DFT results

With DFT-HSE06, we obtain for Zn₂AuZr(110) surface [Fm-3m] (9.0 Å film) (remark: doubtful: it includes the strain energy of another functional's geometry) a surface energy of 1.1 J/m2.
With DFT-PBEsol, we obtain for SrN₆(010) surface [Fddd] (5.7 Å film) a surface energy of 0.3 J/m2.
Calculations on Ir₈Nb(110) surface [I4/mmm] (5.8 Å film) with HISS (remark: doubtful: it includes the strain energy of another functional's geometry) yield a surface energy of 3.3 J/m2.
Calculations on MnCuCs₂Cl₆(100) surface [I4/mmm] (7.2 Å film) with r2SCAN+rVV10 (remark: doubtful: it includes the strain energy of another functional's geometry) yield a surface energy of 0.3 J/m2.
Calculations on the (100) surface of CaLaZn [I4mm] (3.6 Å film) with WC (remark: doubtful: it includes the strain energy of another functional's geometry) yield a surface energy of 1.1 J/m2.
Calculations on CuZrSi(001) surface [Pnma] (10.8 Å film) with DFT-PBEsol yield a surface energy of 2.5 J/m2.
With DFT-HSE06, we obtain for Sn₄Ni(100) surface [P4/nbm] (6.3 Å film) (remark: doubtful: it includes the strain energy of another functional's geometry) a surface energy of 0.3 J/m2.
Calculations on RuThSi₃(100) surface [I4mm] (4.2 Å film) with DFT-r2SCAN yield a surface energy of 1.6 J/m2.